Simulation summary

monoclinic Ba<sub>2</sub>PbZr<sub>3</sub>O<sub>9</sub> (C2)
functional: DFT (r2SCAN)
energy of mixing ΔE<sub>mix</sub> (reference states: PbZrO<sub>3</sub> and BaZrO<sub>3</sub>, both in space group Amm2): 3.707 meV per atom